First-principles data

## Ru3Ti3As2P (P-62m, #189), (20-21) facet
r2SCAN+rVV10 results
γ_surf: 1.86 J/m²

## AlCu2Li (Fm-3m, #225)
r2SCAN results
net magnetization: 0.00 μ_B/atom

## ZrHf2B2C2 (R3m, #160), spin-orbit: if heavy
Ziman's formula (on r2SCAN's electron-phonon coupling, with PBEsol's spin-orbit correction) results
temperature coefficient of resistivity (TCR) due to electron-phonon scattering at room temperature: 0.507 % per K

## KSbP2S6 (P1, #1)
r2SCAN results
ΔH_f: -0.53 eV atom⁻¹

## CdGeSe3 (C222, #21)
r2SCAN+rVV10 results
net magnetization: 0.00 μ_B/atom

## MgLaSb2 (Pbcm, #57), (1 0 0) facet
r2SCAN+rVV10 results
workfunction: 4.22 eV

## NiSmBN (P4/nmm, #129)
r2SCAN results
300 K resistivity of 8-nm-wide square nanowires calculated with the r²SCAN functional: 37.1 μΩ·cm

## WMgYLiN4 (Pc, #7)
r2SCAN results
incompressibility: 73 GPa